At the transition-state theory on ωB97M-V//r2SCAN+rVV10 level, the reaction [C5H15N2Si]* + Ru(tmm)(CO)3 → [C5H15N2Si]Ru(tmm)(CO)2* + CO (Ru(tmm)(CO)3 = tricarbonyl(trimethylenemethane)ruthenium) at a full inhibitor layer of tris(dimethylamino)(methyl)silane (bound by SiMe(NMe2)3 + H* → SiC5H15N2* + C2H7N; 0.7 per nm²) on methylated a-SiO2 representing SiOCH, with surface densities of 2.8 nm⁻² for Si-CH3 and 1.4 nm⁻² for OH (A = 1.45 nm², P = 10 Pa) (remark: not checked against measurements; an unconfirmed saddle; one patch of a glass that a learned potential made; the slab may have a lower form; with estimated vibrations) shows a log10 of the net rate per site in s⁻¹, ignoring competing reactions (150 °C) of -17.3, a log10 of the net rate per site in s⁻¹, ignoring competing reactions (250 °C) of -14.1 and a log10 of the net rate per site in s⁻¹, ignoring competing reactions (350 °C) of -11.9.
According to transition-state theory on optB88-vdW//r2SCAN+rVV10, the reaction N-H* + Hf(NMe2)4 → N-Hf(NMe2)3* + HNMe2 (Hf(NMe2)4 = tetrakis(dimethylamido)hafnium) at a full inhibitor layer of benzotriazole (bound by benzotriazole + NH2* → C6H4N3* + NH3; 3.4 per nm²), less one molecule per cell, on NH2/NH-terminated amorphous Si3N4 (4.3 NH2/nm², 4.3 NH/nm²) (A = 1.16 nm², P = 10 Pa) (remark: not checked against measurements; its edge-sharing tetrahedra may be unusually reactive; one patch of a glass that a learned potential made; the slab has a lower form; with estimated vibrations) has a log10 of the net rate per site in s⁻¹, ignoring competing reactions (150 °C) of -11.7, a log10 of the net rate per site in s⁻¹, ignoring competing reactions (250 °C) of -10.5 and a log10 of the net rate per site in s⁻¹, ignoring competing reactions (350 °C) of -9.9.